Calculated properties

- Sr₂Pt₄Ge₃Si in P-4m2, tetragonal: r²SCAN states at the Fermi level per eV per atom of its element (Sr 4d) 0.37, states at the Fermi level per eV per atom of its element (Pt 5d) 0.31, states at the Fermi level per eV per atom of its element (Ge 4s) 0.043, states at the Fermi level per eV per atom of its element (Ge 4p) 0.42, states at the Fermi level per eV per atom of its element (Si 3p) 0.34
- MgGa2Ge in P4/mmm: r²SCAN states at the Fermi level per eV per atom of its element (Ga 4s) 0.14, states at the Fermi level per eV per atom of its element (Ga 4p) 0.26, states at the Fermi level per eV per atom of its element (Ge 4s) 0.074, states at the Fermi level per eV per atom of its element (Ge 4p) 0.45
- Ca₂Cu₄Ga₅ in Immm, orthorhombic: r²SCAN states at the Fermi level per eV per atom of its element (Ca 3d) 0.38, states at the Fermi level per eV per atom of its element (Cu 3d) 0.090, states at the Fermi level per eV per atom of its element (Ga 4s) 0.048, states at the Fermi level per eV per atom of its element (Ga 4p) 0.35
- cubic NiP2 in Pa-3: r²SCAN states at the Fermi level per eV per atom of its element (Ni 3d) 0.071, states at the Fermi level per eV per atom of its element (P 3p) 0.040